First-principles data

2H-WSSe | PBE+D3(BJ) | a: 3.215 Å | length of lattice vector c: 12.44 Å | crystallographic density D$_{x}$: 8.796 g/cm^3 | mean nearest-neighbour (NN) spacing: 2.451 Å | shortest S–X distance (X in the first shell): 2.412 Å | maximum distance from S to its first-shell neighbors: 2.412 Å